Simulation summary

With rVV10, we obtain for BiAlSe (P2$_{1}$/m, No. 11) (+2.4% uniaxial strain along [010]) an energy difference ΔE with respect to the unstrained lattice of 2.808 meV/atom and a uniaxial stress (tension positive) of 1.202 GPa. Calculations on Ti$_{3}$ZrSi$_{4}$ (Pm, No. 6) with HSE06 yield a volume of 15.3 Å³ per atom. Calculations on Ba2CuAgCd2S5 (Cm) (+0.75% biaxial strain in the (001) plane) with PBEsol yield a calculated minimum vertical band gap of 1.004 eV. Calculations on SrO$_{4}$Br$_{2}$ (Ccce, No. 68) with TASK yield a calculated bandgap of 3.01 eV. Calculations on TiSiC$_{2}$ (P$\bar{4}$m2, No. 115) (at 5 GPa) with r2SCAN (remark: without LO-TO splitting) yield a highest phonon wavenumber at q = 0 (without LO–TO splitting) of 796 cm^-1. With optB88-vdW, we obtain for VW$_{2}$Si$_{2}$C$_{5}$ (P3m1, No. 156) an E$_{form}$ of 0.20 eV atom⁻¹. With HISS, we obtain for PtRu (P$\bar{6}$m2, No. 187) a calculated bandgap of 0.00 eV. Calculations on Zn$_{2}$Mg$_{3}$O$_{5}$ (I4/mmm, No. 139) (+5.4% shear strain between [001] and [100]) with r2SCAN yield an energy difference ΔE with respect to the unstrained lattice of 10.87 meV/atom and a shearing stress (τ) of 6.814 GPa.